DFT results

At the GFN1-xTB (tight binding) level, SnZr2MoS8 (P3m1) (remark: doubtful: it relaxed to a cell whose proportions differ from the given one's by over 8%) shows a cell volume per atom of 19.5 Å³/atom.